## (11-20) rhombohedral SrCa2Mg2Ga2 surface [R-3m], film thickness 4.8 Å
r²SCAN+SOC results
remark: doubtful: it includes the strain energy of another functional's geometry
E_surf: 0.66 J m-2

## sulphotsumoite (Bi3Te2S), Cd on the Bi site (next to 6 Te), doped with 16.7% cadmium
HSE06+D3(BJ) results
theoretical widest DOS gap near the Fermi level EF: 0.250 eV
theoretical HOMO-LUMO energy gap ΔEHL: 0.000 eV

## trigonal HfSnTe4 [P3m1]
v2-sregTM results
average DOS within approximately ±0.4 eV of the Fermi level: 0.309 states/eV per atom

## Rb4SSe [P4/mmm], (101) surface, 18.0 Å film
DFT-LDA results
theoretical Eg (direct): 1.648 eV

## tetragonal FeNiZn2 [P4mm], Os on the Fe site, 1-in-8 replacement
r²SCAN+rVV10 results
average DOS within approximately ±0.4 eV of the Fermi level: 0.450 states/eV per atom
spin polarisation near the Fermi level: -21.41 %
cell spin magnetic moment: 23.66 μ_B
highest spin moment of any atom: 2.952 μ_B

## (100) orthorhombic LaZrCu surface [Cmcm], film thickness 10.1 Å
SOGGA results
average DOS within approximately ±0.2 eV of the Fermi level: 1.137 states/eV per atom

## (10-11) rhombohedral Co2CuSn4 surface [R-3m], film thickness 3.5 Å
HSE06 hybrid DFT results
workfunction: 4.27 eV

## (10-10) hexagonal Sc6RuGe2 surface [P-62m], film thickness 12.5 Å
HSE06 hybrid DFT results
average DOS within approximately ±0.2 eV of the Fermi level: 0.642 states/eV per atom

## orthorhombic Ta3TiNb10Pd2 [Pmmm]
r2SCAN meta-GGA results
average nearest-neighbor distance around Ti (CN = 8): 2.831 Å

## rock-salt magnesium selenide
r²SCAN+rVV10 results
optical transition energy (median): 6.361 eV

## Sc2ZrTi3Mn2P4 [Cm]
SevenNet-l3i5 (machine-learned potential) results
B0: 125 GPa

## Mn4Co3Ni [P4/mmm], neutral Ni-on-Mn antisite (next to 4 Co and 4 Ni), 32-atom cell
DFT (PBEsol) results
average DOS within approximately ±0.4 eV of the Fermi level: 1.001 states/eV per atom
spin polarisation near the Fermi level: 40.52 %
cell spin magnetic moment: 61.51 μ_B
highest spin moment of any atom: 3.087 μ_B

## SrCaTi2O6 [I-42m], neutral Ti vacancy, 40-atom cell
r2SCAN meta-GGA results
cell spin magnetic moment: 4 μ_B
highest spin moment of any atom: 0.408 μ_B

## cubic barium silicofluoride [Fm-3m]
r2SCAN meta-GGA results
theoretical Eg (direct): 7.773 eV

## (110) tetragonal ZrPd2In surface [P4/mmm], film thickness 9.6 Å
HSE06 hybrid DFT results
average DOS within approximately ±0.2 eV of the Fermi level: 0.443 states/eV per atom

## orthorhombic Pd5Al3 [Pbam], Ni on the Al site (8-fold site), 1-in-12 replacement
DFT (PBEsol) results
substitution energy: 1.59 eV

## Cr3Si-type Mo3Sn, In on the Sn site, 1-in-8 replacement
HSE06 hybrid DFT results
substitution energy: 0.41 eV

## (100) tetragonal MnCo3 surface [I4/mmm], film thickness 6.9 Å
MACE-MPA-0 (machine-learned potential) results
E_surf: 2.32 J m-2

## ZnNbF6 [R-3]
DFT (PBEsol) results
min. optical phonon freq. at Γ (imag. as negative): 93.10 cm-1

## trigonal ordered In0.5Ga0.5Sb [P3m1], Pb on the In site, 1-in-9 replacement
r2SCAN meta-GGA results
unit cell dimension a: 4.501 Å
c-axis lattice parameter: 7.397 Å
⟨d⟩ from the doped site to its 4 NNs: 2.919 Å
relative change in mean atomic volume: 1.091 %

## (110) monoclinic SrAuBiSe3 surface [P21/m], film thickness 10.8 Å
HSE06 hybrid DFT results
electron affinity (EA): 3.90 eV

## monoclinic Cu2Ru3O8 [C2/m]
MACE-MPA-0 (machine-learned potential) results
remark: doubtful: it relaxed to a cell whose proportions differ from the given one's by over 8%
B0: 108 GPa

## (110) tetragonal Hf4ZrC2N3 surface [I4mm], film thickness 6.8 Å
r2SCAN meta-GGA results
E_surf: 1.65 J m-2

## Ba2Ag2ZnO2Se2 [I4/mmm]
r2SCAN meta-GGA results
mean atomic volume: 20.1 Å3/atom

## KFeFCl2 [P4/mmm], Cs substituting for K, 1 in 6
DFT (PBEsol) results
cell spin magnetic moment: 0.000 μ_B
highest spin moment of any atom: 3.275 μ_B

## Ti2GaC MAX phase [P63/mmc], Pt substituting for Ti, 1 in 16
HSE06 hybrid DFT results
substitution energy: 2.40 eV

## triclinic Cd2SnSe3S [P1]
SOGGA11-X results
theoretical Eg: 3.44 eV

## (100) tetragonal SrAg2Al2 surface [I4/mmm], film thickness 4.3 Å
DFT-LDA results
workfunction: 3.57 eV

## monoclinic ordered Fr2MgSe1.5S0.5 [Cm]
HSE06 hybrid DFT results
mean atomic volume: 38.3 Å3/atom

## fluorite-type gold dialuminide, Rh on the Al site, 1-in-32 replacement
HSE06 hybrid DFT results
remark: doubtful
substitution energy: 0.77 eV

## monoclinic Ta2Mn2NbNi [C2/m]
HSE12 results
average DOS within approximately ±0.4 eV of the Fermi level: 0.514 states/eV per atom
enthalpy of mixing ΔH_mix from the R-3m end members Ta2Nb3Ni and Ta2Mn3Ni: -5.859 meV per atom

## L10 NiPt [P4/mmm], Ag substituting for Ni, 1 in 16
SOGGA results
average DOS within approximately ±0.4 eV of the Fermi level: 1.498 states/eV per atom
spin polarisation near the Fermi level: -36.04 %
cell spin magnetic moment: 16.18 μ_B
highest spin moment of any atom: 0.768 μ_B